Computed values

compound & space group & method & remark & ΔH$_{mix}$ relative to HfZrSi$_2$S$_2$ (P4mm) and HfZrSi$_2$Se$_2$ (P4mm) [meV per atom] \\
\hline
HfZrSi$_2$SeS & P4mm & PBEsol0 & doubtful: it includes the strain energy of another functional's geometry & 11.70 \\